Computed values

LAK on r2SCAN geometries run on amorphous In-Ga oxide (In:Ga = 1:2), In atom (bonded to 5 O; 3.58 Å from the defect) at an O vacancy holding one H (charge +1; as H on metal; the missing O was bonded to 2 In and 2 Ga; nearest metals Ga at 1.9 Å, In at 2.1 Å, In at 2.3 Å, Ga at 2.5 Å and Ga at 3.7 Å) (remark: such values missed their lab check, which had only other elements; a learned potential made the glass; the structure isn't a minimum in HSE06) finished: C_Q (e²qQ/h) of ¹¹⁵In = 197 MHz
DFT-r2SCAN run on zinc blende GaP, Si_{Ga}-O_{P} pair, charge 0, Cs symmetry, local vibrational mode: the 6th highest of 6, in a phonon gap finished: squared amplitude of the normalized mass-weighted eigenvector on a P atom 2.38 Å from the defect Si = 0.34, KE(defect Si)/KE(mode) = 0.14, fraction of the mode's kinetic energy on a nearby Ga atom = 0.07, squared amplitude of the normalized mass-weighted eigenvector on a Ga atom 1.97 Å from the defect O = 0.06, KE(defect O)/KE(mode) = 0.03
DFT-HSE06 run on zinc blende GaSb, Vac_{Sb}-Ga_{Sb} pair, in its lowest form at each charge (remark: not checked against measurements) finished: change in charged-state formation energy at EF = VBM, q = -1, hydrostatic ΔV/V = -1.5% = -121 meV, change in charged-state formation energy at EF = VBM, q = -1, hydrostatic ΔV/V = +1.5% = 96 meV, change in defect formation energy at -2% biaxial strain in the (001) plane, most favorable orientation, charge state -1, Fermi level at the VBM = -432 meV, change in defect formation energy at +2% biaxial strain in the (001) plane, most favorable orientation, charge state -1, Fermi level at the VBM = -106 meV, E_form(ε = -1%) − E_form(ε = 0), uniaxial σ ∥ [110], q = -1, EF = EV, lowest-energy orientation = -199 meV, E_form(ε = +1%) − E_form(ε = 0), uniaxial σ ∥ [110], q = -1, EF = EV, lowest-energy orientation = -36 meV
DFT-HSE06 run on alpha-Al₂O₃, F_{O}-F_{O} pair, charge -1, spin 1/2, about C1 symmetry, nucleus: F with 2 Al at 1.89 to 1.93 Å and 1 F at 2.06 Å, part of the defect, 1.89 Å from the atom with the most spin (remark: this charge is never the stable one; in a test radical the isotropic part was over 25% off the all-electron value) finished: isotropic ¹⁹F hyperfine coupling constant = 72.3 MHz, axial component b of the fluorine-19 hyperfine interaction (A∥ = a_iso + 2b) = 47.4 MHz
r2SCAN + a Boltzmann size-effect model run on Ni2AuSn4 in R-3m, (0001) top surface, current along [11-20], single crystal with fully diffuse surfaces (remark: not checked against measurements; its bulk resistivity comes from a calculation that missed its lab check) finished: resistivity of a 5 nm wide square wire at 295 K = 29.5 uOhm cm, resistivity of a 10 nm wide square wire at 295 K = 18.6 uOhm cm, resistivity of a 20 nm wide square wire at 295 K = 13.0 uOhm cm
RPBE//rev-vdW-DF2 run on loss of one H atom from adsorbed OCHCH₂CO to the Ir(100) surface, leaving OCCH₂CO* and H* finished: forward activation barrier from the adsorbed reactant = 0.34 eV
DD-PBE0 on HSE06 geometries run on monoclinic ZrO2 in P21/c, Ca on Zr's site next to N on O's site, charge +2, spin 1/2, on the O site with 3 Zr at a mean 2.09 Å, about C1 symmetry, nucleus: Zr with 7 O at 2.04 to 2.32 Å, 3.12 Å from the atom with the most spin finished: ⁹¹Zr quadrupole coupling constant CQ = -37.3 MHz, site spin magnetisation (Voronoi-cell integration) = 0.010 electrons
r2SCAN+rVV10 run on shorted FeCAP made of (001)-oriented Pca21 Hf₀.₅Zr₀.₅O₂ and Mo(110) electrodes, 8 cation planes thick, ordered alloy, bcc Mo strained to fit the film, abrupt single-domain model, polarization counted from cubic fluorite, with Ti in place of the metal of the electrode's first plane at its top interface, polarized away from the top interface, at the interface that the polarization points toward (remark: not checked against measurements) finished: areal number density of film Hf to electrode Mo contacts = 13.9 per nm², shortest contact distance between film Hf and electrode Mo atoms = 2.80 Å, average Hf(film)–Mo(electrode) contact distance = 3.25 Å
DFT-r2SCAN run on HfZrO4 in Pc, C on O's site next to W on Hf's site, polar orthorhombic phase, Hf and Zr in alternate (001) planes, charge -1, at a 3-fold site of O, C1 symmetry, local vibrational mode: the only one, mainly a stretch of W-C (remark: its lab check passed, but had no case like this) finished: wave number within the harmonic approximation = 1031 1/cm, harmonic vibrational wavenumber after ¹²C → ¹³C isotopic substitution of the defect's C = 993 1/cm
HISS run on Si on C's site near the interface of nitrided SiO2 on the polar faces of 4H-SiC, 0.7 Å into the 4H-SiC from interface 1, the Si face, (0001), of 4H-SiC against nitrided SiO2, at a site bonded to 4 Si (remark: one site in one model; includes a wider rearrangement of the stack; the same calculation in HSE06 missed its lab check) finished: effective correlation energy U_eff at charge state +1 = 1.58 eV
DD-r2SCAN run on rutile SnO2 in P42/mnm, vacancy of Sn, net spin 0 μB at charge 0 and 1 μB at charge -1, in a metastable form at charge 0 (remark: the same atoms are lower as another defect; a lower electronic state was found; one vibration describes it poorly; such values missed their lab check) finished: Huang–Rhys factor S for relaxation in charge state 0 from the geometry of charge state -1 = 24, effective phonon energy ħΩ in charge state 0, along the 0/-1 configuration coordinate = 76 meV, effective phonon energy ħΩ in charge state -1, along the 0/-1 configuration coordinate = 36 meV
DFT-r2SCAN run on Mg substituting for Mo at the coincidence interface of tetragonal MoSi2(110) with Ti-terminated TiN(111), most stable site, one solute atom per 0.71 nm², matched at 4:9 surface cells, rotated by 0.1°, TiN strained by 0.9% and 0.6% (remark: an idealized interface, with no sites tried inside the TiN) finished: solute-to-nearest-Si distance for the Mg solute = 2.53 Å, solute-to-nearest-Ti distance for the Mg solute = 2.65 Å, solute-to-nearest-Mo distance for the Mg solute = 3.05 Å, QTAIM charge of the Mg solute = 1.55 e, μ_Hirshfeld(Mg solute) = 0.00 μ_B, volume of the Voronoi polyhedron around the Mg solute = 15.3 Å3
RPBE//rev-vdW-DF2 run on HfH(NH₂)Cl₂* → Hf(NH₂)Cl₂* + H* on Hf/N-terminated HfN(100) (remark: this method puts whole depositions too far uphill) finished: energy of reaction with all species adsorbed separately = 1.00 eV
RPBE//r2SCAN+rVV10 run on BaF₂ (111), ligand transfer F* + Hacac → acac* + HF, which hands acac to a top Ba atom (originally bonded to 7 F), 1.48 nm² cell (remark: r2SCAN+rVV10 missed its lab check on barriers; a lower path may exist) finished: reaction barrier with respect to the adsorbed reactant = 0.94 eV, TS energy relative to separated reactants = 1.01 eV, reverse barrier from the adsorbed products = 0.46 eV, overall barrier including desorption (largest rise from any state to a later one) = 1.03 eV
r2SCAN+rVV10 on rescaled r2SCAN geometries run on PtAl₂ in Fm-3m, no. 225, bound F–vacancy pair, with the vacancy on the Al site,, F next to 2 Al, one Pt atom moved from its own site to a site of Al (remark: not checked against measurements; the lowest interstitial has a host atom off its site, which may take a high barrier to reach; in the undisturbed crystal it would dissolve less, bind to vacancies more strongly and perhaps move faster) finished: binding energy Eb between the vacancy and the F interstitial (zero-point vibrations omitted, positive if binding is favourable) = 0.44 eV, trapping energy of interstitial fluorine at the vacancy (positive if trapping is favourable, including r2SCAN zero-point energy) = 0.43 eV
PBE0-D3(BJ)//ωB97X-D3(BJ) run on the gas-phase abstraction Si(OCH3)4 + O → Si(OCH2)(OCH3)3 + OH finished: ΔrH(298 K) = -32.4 kJ/mol
HSE06 on r2SCAN geometries run on amorphous InGaZnO₄, In atom (neighbours O at 2.08, 2.11, 2.12, 2.18 and 2.21 Å; nearest metal Ga at 3.05 Å; 4.46 Å from the defect) at an O vacancy holding one H (charge 0; as H on metal; the missing O was bonded to 1 In, 1 Ga and 1 Zn; nearest metals Ga at 1.9 Å, Zn at 1.9 Å, In at 2.5 Å, Ga at 2.6 Å and In at 2.9 Å) (remark: not checked against measurements; a learned potential made the glass; it may ionize in a larger cell; this method's Ga and In couplings were 30 to 70% too small in two measured radicals; the isotropic part lacks core polarization; this form is never the stable one in HSE06) finished: A_iso(¹¹⁵In) = 92.0 MHz, weakest principal hyperfine coupling to the indium-115 nucleus = 89.0 MHz, intermediate-magnitude principal value of the ¹¹⁵In hyperfine tensor = 89.0 MHz, principal hyperfine parameter Aii of ¹¹⁵In (largest in magnitude) = 98.0 MHz
rev-vdW-DF2 on r2SCAN+rVV10 geometries run on amorphous SiO_x (x = 1.5) in a supercell of composition Si₄₄O₆₆, reaction Si-O + H2 → Si-H + H-O of one molecule with one Si-O bond, at one 1.62 Å bond picked as typical, with the attacked Si bonded to 3 O and 1 Si, and the leaving O to 2 Si at an angle of 148° to the bond (remark: the same calculation in r2SCAN+rVV10 missed its lab check on reaction energies; the glass is a bond-switching model) finished: energy of the product minus that of the free molecule plus the empty glass = 1.66 eV
DFT-r2SCAN run on Zn-on-In substitutional defect near the amorphous HfO₂/amorphous In₂O₃ heterointerface, 3.1 Å into the amorphous In2O3 from interface 1 (remark: one site in one model; a metastable level in HSE06; the glass itself may hold the carrier; includes a wider rearrangement of the stack; the same calculation in HSE06 missed its lab check) finished: (0/-1) charge transition level above the VBM of amorphous In₂O₃ = 0.54 eV
r2SCAN+rVV10//rev-vdW-DF2 run on reaction HCl* → Cl* + H* on Ni-terminated δ-Ni2Si(100) (axes b < a < c) precovered with 2.9 PF3 per nm², 1.05 nm² cell (remark: the same calculation in rev-vdW-DF2 missed its lab check on clean surfaces' barriers) finished: forward activation barrier from the adsorbed reactant = 0.08 eV, Ea,rev (from separately adsorbed products) = 1.12 eV
LAK on r2SCAN geometries run on amorphous In-Ga-Zn oxide (In:Ga:Zn = 3:2:1), O atom (bonded to 3 In and 1 Ga; 3.66 Å from the defect) at an O vacancy (charge +2; the missing O was bonded to 4 In; nearest metals In at 2.4 Å, In at 2.4 Å, In at 2.6 Å, In at 2.7 Å and Ga at 3.3 Å) (remark: such values missed their lab check; a learned potential made the glass; includes a lasting rearrangement of the glass) finished: ¹⁷O quadrupole coupling constant (C_Q) = -2.56 MHz
DFT-PBEsol run on 5-atom Zn cluster on α-cristobalite SiO₂(101) at 4.9 F nm⁻², unreacted with the surface (remark: the same calculation in r2SCAN+rVV10 missed its lab check; a larger cell may hold a lower, longer shape; the flat form isn't level) finished: ΔE(upright or heaped − flat-lying) = -0.61 eV
rev-vdW-DF2 run on decomposition of adsorbed SiH₃CH₃ to adsorbed SiH₂CH₃ and adsorbed H on silicon-terminated Mo₃Si(110) with 8.9 preadsorbed silicon atoms per square nanometer, 1.35 nm² cell (remark: not checked against measurements) finished: energy of reaction with all species adsorbed separately = -0.88 eV
DFT-r2SCAN run on cubic BN (F-43m) with Se/(Se+N) = 1.56% (1.3×10²¹ cm⁻³), periodic array of neutral dopants, at the undoped r2SCAN lattice, no spin-orbit coupling (remark: not checked against measurements) finished: height of the Fermi level above the conduction band bottom = 0.443 eV
r2SCAN+rVV10 run on otherwise H-covered Si(110), band of the rock of CH3 bonded to Si (2 modes per cell) at the reacting site after the step SiH3CH3(g) → SiH3* + CH3* (at two bonded surface atoms (bare Si and bare Si)), 1.3 nm² cell (remark: the product may have lower forms) finished: harmonic vibrational frequency (intensity-weighted average) = 777 1/cm, harmonic frequency with H replaced by D = 610 1/cm
DFT-r2SCAN run on Ti2AlN in P63/mmc, Zn migration by the vacancy mechanism, on Al's site, paired with a vacancy of Al finished: m_Zn at the TS = 0 μ_B, relaxation volume at the saddle point = 2.2 Å3, shortest Zn–Ti separation in the transition-state geometry = 2.81 Å, shortest Zn–Al separation in the transition-state geometry = 2.92 Å
rev-vdW-DF2 run on subsurface fluorine occupying an interstitial position in Rh(110), 1.6 F atoms/nm², most stable site up to 2.15 Å deep (remark: a host atom moved far off its site) finished: maximal displacement magnitude among host atoms = 1.34 Å, host strain energy E_strain = 2.28 eV
HSE06 (partly with r2SCAN force constants) + T-matrix run on monoclinic HfO₂, B_{Hf}, charge -1, B relaxed off the site, like an interstitial beside a vacancy (remark: not checked against measurements; the defect's scattering is probably a little low; a charged defect's resonance can depend on the cell's size; the host's anharmonic force constants fit less well than usual) finished: first (lowest) phonon-scattering resonance frequency, from phase shifts, whether sharp or broad = 4.3 THz
RPBE ΔSCF on r2SCAN+rVV10 geometries run on bare Cu(111), surface Cu atom (bonded to 9 Cu, and to P of the adsorbate; 0.1 Å above the adsorbate-free surface's top heavy atom) beside intact adsorbed PF3, coverage 1.14 per nm² (remark: its lab check passed, but had no case like this) finished: Cu 2p3/2 core-level binding energy (CLBE, Fermi-level reference, aligned to one measured peak) = 933.43 eV, XPS chemical shift of Cu 2p3/2 from the substrate component = 0.62 eV
DFT (LDA) run on Ruddlesden-Popper-type Sr₄Zr₃O₁₀, (001) film at -2% biaxial strain, space group P21/c (remark: not checked against measurements; the Ruddlesden-Popper cell can't hold tilts that may lower it) finished: calculated band gap Eg = 3.83 eV
LAK on r2SCAN geometries run on amorphous In-Zn-O with In:Zn = 1:3, In atom (bonded to 6 O; 3.18 Å from the defect) at an O vacancy with one H 3.9 Å away (charge -1; as H on metal; the missing O was bonded to 1 In and 3 Zn; the metals nearest to the vacant site are Zn at 1.5 Å, Zn at 1.7 Å, Zn at 1.8 Å, Zn at 2.6 Å and Zn at 2.9 Å) (remark: such values missed their lab check, which had only other elements; a learned potential made the glass; metals trap two of the electrons, and in HSE06 such forms are almost never as stable as charge +1) finished: C_Q (e²qQ/h) of ¹¹⁵In = -119 MHz
DFT-r2SCAN run on amorphous In-Zn-O with In:Zn = 1:5, O atom (bonded to 2 In and 3 Zn; 3.82 Å from the defect) at an O vacancy with one H 2.7 Å away (charge -1; as H on metal; the missing O was bonded to 4 Zn; the metals nearest to the vacant site are Zn at 1.6 Å, Zn at 1.7 Å, Zn at 1.7 Å, Zn at 2.8 Å and Zn at 3.1 Å) (remark: not checked against measurements; a learned potential made the glass; metals trap two of the electrons, and in HSE06 such forms are almost never as stable as charge +1; without the cell's charged background, about 0.2 eV higher per unit of positive charge; with the core hole its sign may differ) finished: initial-state O 1s binding energy relative to the average for oxygen in the defect-free film = 0.20 eV, O 1s binding energy shift in the initial-state approximation, relative to the same atom without the defect = -0.18 eV